Computed values

## TiKSSe (space group Pmm2)
PBEsol results
density of states N(E) averaged over approximately E_F ± 0.2 eV: 0.663 states/eV per atom
average electron speed at the Fermi level: 1.290 10⁵ m/s
spin polarization near the Fermi level: 78.19 %
maximum local spin moment: 0.695 Bohr magnetons

## Pb3Sn3Si2 (space group P3m1)
SCAN results
density of states N(E) averaged over approximately E_F ± 0.2 eV: 0.189 states/eV per atom

## FeRuBi2O6 (space group R3), (0001) biaxial strain, ε = -1.2%
WC results
density of states N(E) averaged over approximately E_F ± 0.2 eV: 0.611 states/eV per atom
spin polarization near the Fermi level: 39.28 %
maximum local spin moment: 3.654 Bohr magnetons

## WVN2 (space group Imm2), -3% [100] uniaxial strain, lateral dimensions fixed
r2SCAN+rVV10 results
density of states N(E) averaged over approximately E_F ± 0.2 eV: 0.475 states/eV per atom
average electron speed at the Fermi level: 4.339 10⁵ m/s

## NbMo3N4 (space group P-3m1)
r2SCAN results
density of states N(E) averaged over approximately E_F ± 0.2 eV: 0.446 states/eV per atom

## Co7Mn (space group P4/mmm), (001) biaxial strain, ε = -2.4%
PBEsol results
density of states N(E) averaged over approximately E_F ± 0.2 eV: 1.469 states/eV per atom
spin polarization near the Fermi level: -12.60 %
maximum local spin moment: 1.682 Bohr magnetons
average in-plane normal stress (+ tensile, − compressive): -8.121 GPa

## MoTi4N5 (space group P-6m2)
PBEsol results
density of states N(E) averaged over approximately E_F ± 0.2 eV: 0.748 states/eV per atom

## TiCaNP (space group R3m)
PBEsol results
density of states N(E) averaged over approximately E_F ± 0.2 eV: 0.250 states/eV per atom
average electron speed at the Fermi level: 5.133 10⁵ m/s

## In2Ni3PBr (space group R3m), (0001) biaxial strain, ε = -2%
r2SCAN results
density of states N(E) averaged over approximately E_F ± 0.2 eV: 0.442 states/eV per atom

## cupric oxide (space group P42/mmc), +1% [100] uniaxial strain
PBEsol results
density of states N(E) averaged over approximately E_F ± 0.2 eV: 0.542 states/eV per atom
average electron speed at the Fermi level: 3.045 10⁵ m/s
strain energy per atom: 0.390 meV per atom
stress along the uniaxial loading direction (positive for tension): 1.303 GPa

## tantalum carbide (space group P63/mmc), initial structure: wurtzite
revPBE results
density of states N(E) averaged over approximately E_F ± 0.2 eV: 0.444 states/eV per atom
E − E_rocksalt: 166.8 meV per atom

## Ni2PtCo3Fe2 (space group Pmmm)
LDA results
density of states N(E) averaged over approximately E_F ± 0.2 eV: 0.878 states/eV per atom
spin polarization near the Fermi level: -34.83 %
maximum local spin moment: 2.622 Bohr magnetons

## Ga2CoRe3V2 (space group R3m), using the V2Mn3CoGa2 cell parameters
PBE results
density of states N(E) averaged over approximately E_F ± 0.2 eV: 0.571 states/eV per atom

## AlCu2Ag (space group R3m), at 1.5 GPa
r2SCAN results
density of states N(E) averaged over approximately E_F ± 0.2 eV: 0.258 states/eV per atom

## AlNiAgPt (space group Pmmm)
PBEsol results
density of states N(E) averaged over approximately E_F ± 0.2 eV: 0.276 states/eV per atom
average electron speed at the Fermi level: 3.942 10⁵ m/s

## La2TiScO6 (space group P4/mmm), on the lattice of La2TiFeO6
PBEsol results
density of states N(E) averaged over approximately E_F ± 0.2 eV: 0.337 states/eV per atom

## CsCl-type CuSc
PBEsol results
density of states N(E) averaged over approximately E_F ± 0.2 eV: 0.670 states/eV per atom
average electron speed at the Fermi level: 4.944 10⁵ m/s
Hill shear modulus: 43.62 GPa
E_VRH: 114.1 GPa
elastic stiffness c11: 142.2 GPa
elastic stiffness c12: 77.06 GPa

## Zr4C3N (space group R-3m), (0001) biaxial strain, ε = -1.5%
WC results
density of states N(E) averaged over approximately E_F ± 0.2 eV: 0.181 states/eV per atom

## NiRu (space group P4/mmm), on the lattice of NiFe
PBEsol results
density of states N(E) averaged over approximately E_F ± 0.2 eV: 1.127 states/eV per atom
average electron speed at the Fermi level: 4.365 10⁵ m/s
maximum local spin moment: 0.000 Bohr magnetons

## FeZr6Te2 (space group P-62m), +1.5% [1-100] uniaxial strain
PBEsol results
density of states N(E) averaged over approximately E_F ± 0.2 eV: 0.799 states/eV per atom
strain energy per atom: 2.216 meV per atom

## PdCo3Si4 (space group R3), +1.5% [0001] uniaxial strain, lateral dimensions fixed
PBE results
density of states N(E) averaged over approximately E_F ± 0.2 eV: 0.445 states/eV per atom
strain energy per atom: 2.537 meV per atom
stress along the uniaxial loading direction (positive for tension): 4.618 GPa

## A15 AuZr3, (110) biaxial strain, ε = +2%
PBE results
density of states N(E) averaged over approximately E_F ± 0.2 eV: 1.102 states/eV per atom
strain energy per atom: 9.148 meV per atom
average in-plane normal stress (+ tensile, − compressive): 3.431 GPa

## ordered Ta0.75Nb0.25Ru (space group I4/mmm), +3.6% [001] uniaxial strain, lateral dimensions fixed
PBE results
density of states N(E) averaged over approximately E_F ± 0.2 eV: 0.871 states/eV per atom
stress along the uniaxial loading direction (positive for tension): 11.06 GPa

## SnAgNi2 (space group F-43m)
r2SCAN results
density of states N(E) averaged over approximately E_F ± 0.2 eV: 0.605 states/eV per atom
average electron speed at the Fermi level: 5.911 10⁵ m/s